First-principles data

1. Ga at the coincidence interface of Cu(111) with Ti-terminated TiN(111), one solute atom per 0.66 nm², matched at 4:3 surface cells, rotated by 30°, TiN strained by -2.4% and -2.4%: r²SCAN (remark: not checked against measurements; an idealized interface, with no sites tried inside the TiN; the conductor would break within itself first) E<sub>seg</sub>,FS (solute, bulk Cu substitutional site to TiN fracture surface, negative if bound) -0.03 eV
2. O vacancy with added Se near the amorphous SiO<sub>2</sub>/amorphous InGaZnO<sub>4</sub> interface, d<sub>int</sub> = 1.3 Å (in a-InGaZnO<sub>4</sub>, from interface #1): HISS (remark: one site in one model; a metastable level in HSE06; the glass itself may hold the carrier; the passivant doesn't stay bonded at the defect; includes a wider rearrangement of the stack; an unsure charge correction; the same calculation in HSE06 missed its lab check) (+6/+5) charge transition level above the VBM of amorphous InGaZnO<sub>4</sub> 2.71 eV, (+5/+4) charge transition level above the VBM of amorphous InGaZnO<sub>4</sub> 0.91 eV